Computed values

Formula  Space group  Case  Functional  Remark  Result
Si  -  substitutional sulfur impurity, global-minimum configuration found for each charge state  DFT (r2SCAN)  -  principal value of the isotropic elastic dipole tensor, P, for q = 0 (positive = expansive) -0.7 eV
zinc-blende SiGe  F-43m  S on Si's site, an ordered alloy, in its lowest form at each charge  DFT (r2SCAN)  not checked against measurements  isotropic elastic dipole in charge state +2 with the Fermi level at the VBM (positive for lattice expansion) 2.6 eV